[LDA on rescaled PBEsol geometries] W (Im-3m), large monolayer island on the (211) surface, unreconstructed, Wulff shape at 0 K from the step along [-111], the step along [01-1] (that of faces tilted towards (111)) and the step along [0-11] (that of faces tilted towards (100)) (remark: the same calculation in r2SCAN+rVV10 missed its lab check; not converged with the slab's thickness or the k-mesh): ratio of the island's greatest width to its least = 1.99, share of the island's perimeter (taken by the step along [-111]) = 63 %, share of the island's perimeter (taken by the step along [01-1] (that of faces tilted towards (111))) = 18 %, share of the island's perimeter (taken by the step along [0-11] (that of faces tilted towards (100))) = 18 %